Simulation summary

At the r²SCAN+rVV10 level, initially bare AlN(10-10) with 6.5 N per nm² removed and 3 F put in place of each (cell area 0.93 nm²) (remark: a rebuilt layer, which a real surface needn't reach) shows a mean net atomic charge (Bader) of added F with 2 Al neighbours of -0.91 e and a ⟨d(F–Al)⟩ for added F bonded to 2 Al of 1.823 angstrom.
According to PBEsol on r²SCAN geometries, the recoil ejection of Cl from the surface of chlorinated monoclinic HfO2(-111), with 2.3 terminal Cl and 6.9 bridging Cl per nm² (kick 25° from the outward normal at a random open azimuth to the Cl atom, which has 1 Cl-Hf bond to the surface and is outermost, 1.31 nm² cell at 0 K) (remark: not checked against measurements) has an energy cost of removing a neutral chlorine atom with all atomic positions fixed of 5.28 eV.